## FeB-type ThSi
r²SCAN results
net magnetic moment: 0.00 μB per atom

## CuMg2AlTe4 [I-42m, tetragonal]
r2SCAN+rVV10 results
net magnetic moment: 0.00 μB per atom

## InTaN [I4/mmm, tetragonal]
r²SCAN results
net magnetic moment: 0.00 μB per atom

## Zn2CoMnO4 [P3m1, trigonal]
r2SCAN+U results
net magnetic moment: 0.00 μB per atom

## BiGaO3 [Pcca, orthorhombic]
r2SCAN+rVV10 results
net magnetic moment: 0.00 μB per atom

## KNa2Sb [Fm-3m, cubic]
HSEsol results
net magnetic moment: 0.00 μB per atom

## Na2NiCoO4 [P2/c]
r²SCAN results
net magnetic moment: 0.00 μB per atom

## Ca4NiO5 [P-3m1, trigonal]
r2SCAN+U results
remark: the magnetic order is undecided
net magnetic moment: 0.20 μB per atom